Calculated properties

SiH$_{4}$* dissociation to SiH$_{3}$* + H* on Br/Mo(110) with 3.6 Br atoms/nm², simulation cell of 1.12 nm² in the surface plane; r2SCAN+rVV10//rev-vdW-DF2 (remark: the same calculation in rev-vdW-DF2 missed its lab check on clean surfaces' barriers; an adsorbed state may be short-lived); reverse activation barrier from the separately adsorbed products: 0.63 eV
the reaction SiH2Cl2* → SiH2Cl* + Cl* on Si-terminated C54-TiSi2(111) precovered with 10.3 Cl per nm², 1.36 nm² cell; RPBE//rev-vdW-DF2 (remark: the surface itself rearranges; the layer rearranges into a lower form than its reference; an adsorbed state may be short-lived; the layer has a lower arrangement that the search missed; counts from the reactant's rearranged layer; may include a further rebuilding of the surface; only an estimate, as no saddle converged); reverse activation barrier from the separately adsorbed products: 2.78 eV
dissociation of adsorbed O$_{2}$ into 2 O adatoms on Ir(111) at an acetylacetonate coverage of 1.9 nm⁻², 1.61 nm² cell, acac: acetylacetonate; rev-vdW-DF2 (remark: this method missed its lab check on clean surfaces' barriers; the barrier may be too high, as the path starts above the reactants' lowest state); reverse activation barrier from the separately adsorbed products: 2.44 eV
SiH$_{4}$* dissociation to SiH$_{3}$* + H* on Cl/Rh(111) with 7.0 Cl atoms/nm², simulation cell of 1.01 nm² in the surface plane; RPBE//rev-vdW-DF2 (remark: an adsorbed state may be short-lived); reverse activation barrier from the separately adsorbed products: 0.04 eV